DFT results

1. orthorhombic tritantalum pentanitride, N interstitial: r²SCAN, against HSE06's band edges donor ionization energy 1.21 eV, defect acceptor level above the valence band edge 2.14 eV, distance of the deepest charge transition level from the closer band edge 1.02 eV
2. Al24O48PSe3Sr16 [F-43m, cubic]: r2SCAN (remark: the magnetic order is undecided) maximum local magnetic moment 0.62 Bohr magnetons, magnetic polarization J 0.01 T, abs(P(EF)) 100 %
3. Ho3O6Sc [R-3, rhombohedral]: G0W0@r²SCAN, before the exciton (remark: 4f levels left out) calculated G0W0 band gap without excitonic effects 6.71 eV
4. Cd2MgTe3 [Cc, monoclinic]: r²SCAN+rVV10 D_calc 5.11 g/cc, formation energy ΔEcp relative to the most competing phases 1 meV per atom, cohesive energy per atom 2.67 eV/atom
5. Co2Sc5 [C2/c, monoclinic]: r2SCAN D_calc 4.14 g/cc, formation energy ΔEcp relative to the most competing phases 38 meV per atom, cohesive energy per atom 4.36 eV/atom, electronic density of states at the Fermi level N(EF) 1.12 per eV per atom
6. ordered Ta0.5Nb0.5C [R-3m, rhombohedral]: r²SCAN+rVV10 bulk modulus B 330 GPa
7. CoErGa [Pnma, orthorhombic], (101)-oriented surface: r2SCAN r2SCAN molecular adsorption energy of NH3 -1.06 eV
8. GeIn4S4 [Pa-3, cubic], (210)-oriented surface: r2SCAN surface energy 0.62 J/m^2
9. Co13Pt2 [P-1, triclinic]: r2SCAN bulk modulus B 205 GPa
10. B2CTh [R-3m, rhombohedral], (01-15)-oriented surface: r2SCAN surface energy 1.96 J/m^2
11. Ag8CoHg8Sb7Se16 [P1, triclinic]: r²SCAN+rVV10 mean atomic volume 24.8 Å3/atom
12. Ba7F8In2Se6 [C2/m, monoclinic]: r2SCAN D_calc 5.41 g/cc, formation energy ΔEcp relative to the most competing phases -1 meV per atom, cohesive energy per atom 4.78 eV/atom